{"formula": "YScO3", "sg": "P2/m", "case": "-0.5% biaxial strain in the (001) plane", "xc": "PET-OMAD-S+D3(BJ) (machine-learned potential)", "energy difference ΔE with respect to the unstrained lattice [meV/atom]": 0.264, "half-trace of the in-plane stress tensor (compression negative) [GPa]": -0.721}
{"formula": "Cs1 F6 K1 Mn1", "sg": "F-43m", "case": "lattice fixed to that of CsRbMnF6", "xc": "PBE+U", "magnetic moment [μB per atom]": 0.33}
{"formula": "Hf1 O9 Sr3 Ti2", "sg": "P4/mmm", "case": "biaxial ε∥ = -1.6%, (110) plane", "xc": "HSE06", "calculated lowest direct band-gap energy E_dir [eV]": 3.611}
{"formula": "Ga3AlB2N6", "sg": "Cm", "xc": "HSE06", "calculated bandgap [eV]": 4.09}
{"formula": "Hf2 Ni1 Si4 Ti1", "sg": "Pm", "xc": "PET-OMat-S (machine-learned potential)", "V/N [Å3/atom]": 16.0}
{"formula": "C1 Hf2 N4 Zr3", "sg": "R-3m", "case": "biaxial ε∥ = +0.5%, (0001) plane", "xc": "PET-MAD-S 1.6 (machine-learned potential)", "V/N [Å3/atom]": 12.2}
{"formula": "FeMo2", "sg": "P-3m1", "case": "P-3m1 order with 50% unlike pairs", "xc": "MS2", "DOS near EF (about ±0.4 eV) [states/eV per atom]": 0.724, "spin polarization near the Fermi level [%]": 12.41, "largest single-site spin moment (m_max) [μB]": 2.533, "total energy with respect to the P-3m1 configuration with 67% unlike-atom pairs [meV/atom]": 31.58}
{"formula": "Al1 Ga4 In1 P6", "sg": "R3", "case": "biaxial ε∥ = -1%, (0001) plane", "xc": "PBEsol", "energy difference ΔE with respect to the unstrained lattice [meV/atom]": 2.519, "half-trace of the in-plane stress tensor (compression negative) [GPa]": -1.935}
{"formula": "rock salt potassium bromide", "sg": "Fm-3m", "observed": "shear modulus 7.94 GPa (rock salt, 293 K, Hill average of single-crystal constants, resonance), Young's modulus 26.9 GPa (cubic, single crystal), C11 34.76 GPa (NaCl structure, single crystal, 298 K, adiabatic, ultrasonic), C12 5.6 GPa (single crystal, 298 K, adiabatic), C44 5.2 GPa (single crystal, extrapolated to 0 K)", "xc": "PBE", "G_VRH [GPa]": 7.58, "aggregate Young's modulus Y (VRH) [GPa]": 19.13, "elastic tensor component C11 [GPa]": 30.48, "elastic tensor component C12 [GPa]": 4.85, "elastic tensor component C44 [GPa]": 5.26}
{"formula": "Nb1 S4 W1", "sg": "P-6m2", "case": "biaxial ε∥ = -0.5%, (0001) plane", "xc": "GFN1-xTB (tight binding)", "remark": "without LO-TO splitting", "highest phonon wavenumber at q = 0 (without LO–TO splitting) [cm-1]": 437}
{"formula": "Hf1 N4 Ti1 Zr2", "sg": "Pmm2", "xc": "r2SCAN", "DOS near EF (about ±0.2 eV) [states/eV per atom]": 0.276}
{"formula": "C4 Ge2 Pb1 Si5", "sg": "R3", "xc": "PBEsol", "E_form [eV/atom]": 0.36}